- gas-phase ion-pair formation e⁻ + Ni(OH)(Me-amd) → Ni(Me-amd)⁺ + OH⁻ + e⁻, Me-amd: N,N'-dimethylacetamidinato: r2SCAN-D4//ωB97X-D3(BJ) (remark: not checked against measurements) E$_{th}$ (thermochemical, 0 K) 8.57 eV
- polar orthorhombic (Pca21) ZrO2 with Ga on 6.25% of the cation sites and F on 3.12% of the anion sites, stress-free, one quasi-random Zr30Ga2O62F2 cell, uniform polarization reversal through the tetragonal structure: r2SCAN+rVV10 volume per cation at the transition state 33.99 Å3, computed band-gap energy (at the transition state) 4.55 eV
- Ta [Im-3m], slip by 1/2[1-11] on (110): DFT-r2SCAN (remark: not checked against measurements) γ$_{us}$ (normal relaxation only) 765 mJ/m², fractional slip displacement at the energy maximum, relaxed only along the plane normal 0.5, τ$_{max}$ (relaxed only along the normal) 8.34 GPa
- iridium [Fm$\bar{3}$m, No. 225], free-standing (111) slab, 0.22 nm thick,, number of atomic layers N = 1: RPBE on rescaled r2SCAN geometries (remark: this method missed its lab check on elements' work functions; the relaxation wasn't fully converged) work function 5.86 eV
- gas-phase DI channel e⁻ + FeH(CO) → 2e⁻ + Fe(CO)⁺ + H: PBE0-D3(BJ)//ωB97X-D3(BJ) (remark: not checked against measurements) E$_{th}$ (thermochemical, 0 K) 9.76 eV
- Ga$_{2}$O$_{3}$ with an amorphous structure, Ga atom (neighbours O at 1.83, 1.83 and 1.87 Å; nearest metal Ga at 2.82 Å; 2.0 Å from the defect) with the most spin in its sphere at an O vacancy holding one H (charge 0; as H on metal; the missing O was bonded to 3 Ga; nearest metals Ga at 1.7 Å, Ga at 2.0 Å, Ga at 2.2 Å, Ga at 3.0 Å and Ga at 3.4 Å): HSE06 on r2SCAN geometries (remark: not checked against measurements; a learned potential made the glass; this method's Ga and In couplings were 30 to 70% too small in two measured radicals; the isotropic part lacks core polarization; this form is never the stable one in HSE06) Fermi contact term of the ⁶⁹Ga nucleus 1442 MHz, ⁶⁹Ga hyperfine tensor eigenvalue closest to zero 1384 MHz, ⁶⁹Ga hyperfine tensor eigenvalue of second-largest magnitude 1389 MHz, ⁶⁹Ga hyperfine coupling A$_{zz}$ (largest-magnitude principal value) 1552 MHz
- V_O defect in amorphous In-Ga oxide, In/Ga = 2/1, sample #7, 180 atoms: DFT-r2SCAN (remark: a learned potential made the glass; not checked against measurements; the RPA puts such levels lower in energy) (+2/0) charge transition level below the conduction band minimum, between the most stable site of each charge state -0.68 eV
- dissociation of ZrClI into ZrCl and I in the gas phase: CCSD(T)//ωB97X-D3(BJ) (remark: not checked against measurements; a ground state's spin is unsure) bond dissociation energy at 0 K 3.97 eV
- gaseous BiH3, name: bismuth trihydride: ωB97M-V without VV10//ωB97X-D3(BJ) molecular dipole moment 1.07 D
- hexagonal gallium mononitride, native N interstitial (N$_{\mathrm{i}}$), defect charge +1, total spin 1, approximate point group Cs: r2SCAN on HSE06 geometries (remark: such values missed their lab check; not corrected for spin contamination; values under 150 MHz may be the supercell's) spin-spin dipolar zero-field splitting parameter D 17597 MHz, magnitude of the spin-spin contribution to the fine-structure parameter E 58 MHz
- gaseous MoOF3⁻, triplet, anion of: trifluorooxomolybdenum: B2GP-PLYP-D3(BJ)//ωB97X-D3(BJ) (remark: the singlet is spin-contaminated, so the true gap is probably about twice this) triplet-to-singlet electronic energy change 0.31 eV
- water attack on cluster-modeled SiGe (SiH(OH)$_{2}$-GeH$_{3}$) with Si-Ge bond rupture in aqueous solution, microsolvated by 3 additional waters, in pure water, associative channel: ωB97M-V/SMD//B3LYP-D4 (remark: this method missed its lab check) electronic energy of the third intermediate relative to the separated reactants (with the bond broken and a new group on the center) -0.2 kJ/mol, ΔE$_{el}$(TS4, H transfer) vs. separated reactants 4.5 kJ mol⁻¹, ΔE$_{el}$(separated reactants → product complex) -126.5 kJ mol⁻¹
- reaction MoF6(g) + (CH3)2NNH2(g) → Mo(s) + 2 HCN(g) + 6 HF(g): ωB97M(2) with measured sublimation enthalpies (remark: the same calculation in ωB97M-V missed its lab check) enthalpy change of the reaction at 298 K 1.80 eV
- RuTi intermetallic [Pm$\bar{3}$m, No. 221], bound H–vacancy pair, with the vacancy on the Ru site,, H neighboring 1 Ru and 4 Ti, vacancy creation included, reference states: H$_{2}$(g) for added H, elemental ruthenium for removed Ru: r2SCAN+rVV10 on rescaled r2SCAN geometries (remark: not checked against measurements) solution energy without ZPE correction 2.47 eV, dissolution energy with r2SCAN zero-point correction 2.53 eV
- amorphous mixed oxide of indium, gallium and zinc in the atomic proportions 3:1:1, Ga atom (bonded to 4 O; 3.59 Å from the defect) at an O vacancy holding one H (charge -1; as H on metal; the missing O was bonded to 2 In and 2 Zn; nearest metals Zn at 2.0 Å, In at 2.3 Å, In at 2.4 Å, Ga at 2.5 Å and Zn at 2.6 Å): LAK on r2SCAN geometries (remark: such values missed their lab check; a learned potential made the glass; it may ionize in a larger cell; metals trap two of the electrons, and in HSE06 such forms are almost never as stable as charge +1) quadrupole interaction constant C_Q of the ⁷¹Ga nucleus -13.2 MHz
- monoclinic HfO2(010) between Pt(111) electrodes, O atom (bonded to 2 Hf at 2.00 to 2.06 Å and 1 Pt at 2.07 Å; 2.0 Å into the monoclinic HfO2(010) from the electrode's outer plane) in a stack: PBEsol ΔSCF on r2SCAN geometries (remark: atoms' shifts narrowly missed their lab check; one small model of the interface; the shift's zero is unsure by a few tenths of an eV) ΔE$_{B}$(O 1s) relative to the m-HfO$_{2}$(010) average taken 3–5.5 Å from the metal electrode -0.35 eV, initial-state contribution to the O 1s core-level shift relative to the mean line position 3 to 5.5 Å from the metal in monoclinic HfO$_{2}$(010) 0.35 eV, core-hole screening contribution to the O 1s binding-energy shift, referenced to the mean line in monoclinic HfO$_{2}$(010) between 3 and 5.5 Å from the metal -0.70 eV
- otherwise H-covered Ge(110), band of the wag of PH2 bonded to Ge (one mode per cell) at the reacting site after the step PH3(g) → PH2* + H* (at two bonded surface atoms (bare Ge and bare Ge)), 1.4 nm² cell: DFT-PBEsol (remark: not checked against measurements; the product may have lower forms) infrared band strength per cell for out-of-plane polarisation 2.3 km/mol
- surface decomposition of SiH$_{3}$Br* to SiH$_{3}$* + Br* on the Si termination of tetragonal-phase MoSi$_{2}$(112): rev-vdW-DF2 TS Si···Br distance (bond cleavage) 2.43 angstrom, absolute value of the transition-state imaginary frequency, frozen slab 139 cm⁻¹, net adsorbate charge at the transition state from Bader analysis -0.10 e, ZPVE correction to the forward barrier height -0.03 eV
- tantalum(III) nitride [P$\bar{6}$m2, No. 187], randomly distributed O_N substitutional defects, concentration 12% on the nitrogen sublattice, 5.9 per 100 sites overall: DFT-PBEsol electronic density of states at the Fermi energy, N(E$_{F}$) 0.19 states/(eV atom)
- clean Ru(0001) surface, reaction Hf(NMe2)4 → C8H23HfN4* + H* (by C-H scission; Hf(NMe2)4 = tetrakis(dimethylamido)hafnium) at a full inhibitor layer of thiophene (bound by thiophene → C4H4S*; 2.5 per nm²), less one molecule per cell,, 1.57 nm² slab cell, gas phase at 10 Pa: transition-state theory on r2SCAN+rVV10 (remark: not checked against measurements; with estimated vibrations) Arrhenius activation energy referenced to the adsorbed state at 250 °C 0.42 eV, log10 of the prefactor of the reaction from the adsorbed state in s⁻¹ at 250 °C 13.1, decadic logarithm of the rate coefficient in s⁻¹ for reaction out of the adsorbed state at 250 °C 9.0, base-10 logarithm of the reverse rate coefficient in s⁻¹ at 250 °C 4.8, log10 of the reaction probability per impingement at T = 250 °C 0.0
- NH$_{2}$/NH-terminated β-Si$_{3}$N$_{4}$(0001) with 6.0 NH$_{2}$ nm⁻² and 6.0 NH nm⁻², Cl atom (in AlClH2N; bonded to Al; accepting an H bond from N) of the adsorbed product of the step N-AlMeCl* + NH3 → N-AlCl(NH2)* + CH4 (earlier: AlMe2Cl monomer binds at N-H and loses Me as CH4), 0.67 nm⁻² coverage: PBEsol ΔSCF on r2SCAN+rVV10 geometries (remark: not checked against measurements; the product may have lower forms) core-level Cl 2p3/2 binding-energy shift (relative to Cl bonded to Al in gaseous AlMe2Cl) -2.79 eV
- N$_{2}$H$_{4}$(ads) → NH$_{2}$NH(ads) + H(ads) on acetylacetonate-covered Rh(111) (1.9 ligands/nm²), 1.57 nm² cell, acac: acetylacetonate: rev-vdW-DF2 (remark: this method missed its lab check on clean surfaces' barriers; the barrier may be too high, as the path starts above the reactants' lowest state; the clean surface's cell may differ in width) ΔΔE_TS (covered − clean, each vs. gas phase) -0.04 eV
- isolated neutral Ti–In atom pair, for the lowest-energy unrestricted determinant found: scalar-relativistic CCSD(T) (remark: unlike r2SCAN's) number of spin-up minus spin-down electrons with the atoms 2.4 Å apart 3
- interstitial oxygen in amorphous InGaZnO$_{4}$, site of a peroxide dumbbell at defect charge 0, one O lying 1.91 Å from Ga and 2.63 Å from In, its partner 2.17 and 2.24 Å from two In atoms: DFT-r2SCAN (remark: a learned potential made the glass; not checked against measurements, and a related check on crystals missed; a single hole may be bound too weakly; one site in one model; includes a lasting rearrangement of the glass; a lower form of another sort isn't counted) (0/1−) acceptor level below the conduction band 0.36 eV, (1−/2−) double acceptor level below the conduction band 1.23 eV, (0/1−) acceptor level above the valence band 0.93 eV, (1−/2−) double acceptor level above the valence band 0.06 eV
- bare Cu(111) surface relative to amorphous SiO$_{2}$ with 4.1 OH nm⁻², initial uptake of MoCl5 after the inhibitor butanethiol (100 Pa; a layer with a one-molecule gap in each cell wherever it stays), partial pressure of the precursor: 10 Pa: transition-state theory on r2SCAN+rVV10 (no better than guessing on published processes) (remark: this method missed its lab check on sticking probabilities; first steps on ideal surfaces, not a film's selectivity; one patch of a glass that a learned potential made; the slab has a lower form; this approach missed its lab check on selectivity) log10 of the ratio of the uptake rate on Cu(111) to that on SiO$_{2}$ at 250 °C 1.0
- aqueous-phase [NbO(C$_{6}$H$_{5}$O$_{2}$)(OH)$_{2}$(H$_{2}$O)], distorted octahedral, singlet, ligand bound by 1 phenolic O and 1 phenolic OH, protonated at coordinated phenolic O; ligand, in any protonation state: catecholate: B3LYP-D4/C-PCM with no outer waters maximum harmonic vibrational wavenumber 3821 cm⁻¹
- gas-phase DI channel e⁻ + BiI$_{2}$ → 2e⁻ + BiI⁺ + I: r2SCAN-D4//ωB97X-D3(BJ) (remark: not checked against measurements) E$_{th}$ (thermochemical, 0 K) 9.61 eV
- polar orthorhombic (Pca21) HfO2 with Ba on 3.12% of the cation sites and compensating vacancies on 1.56% of the O sites, clamped to the polar phase's (111) plane at +2% biaxial strain, in its own lowest orientation, one quasi-random Hf31BaO63 cell: r2SCAN+rVV10 (remark: not checked against measurements) energy relative to the polar o-phase (Pca2_1) film 0.0 meV per formula unit
- an O vacancy with added N near the interface of amorphous Al2O3 on amorphous InGaZn4O7, 0.2 Å into the amorphous InGaZn4O7 from interface 2: HISS (remark: one site in one model; includes a wider rearrangement of the stack; the same calculation in HSE06 missed its lab check) defect level (+3/-1) above E$_{V}$ of a-InGaZn$_{4}$O$_{7}$ 2.38 eV
- antipolar orthorhombic (Pbca) HfO2, clamped to the polar phase's (011) plane at -3% biaxial strain, in its own lowest orientation: r2SCAN+rVV10 (remark: not checked against measurements) energy relative to the polar o-phase (Pca2_1) film -24.4 meV per formula unit
- perovskite polymorph of BaZrO$_{3}$, unstressed I4/mcm structure, pseudo-cubic axes ordered a ≤ b ≤ c: DFT (LDA) (remark: this method missed its lab check) cell parameter a 4.137 angstrom, b 4.137 angstrom, c 4.164 angstrom, V per formula unit 71.26 Å3
- symmetric [1$\bar{2}$10] tilt GB on the (20$\bar{2}$1) plane in hcp Hf: DFT-r2SCAN distance from the center of the largest interstitial hole to the nearest nucleus 2.22 angstrom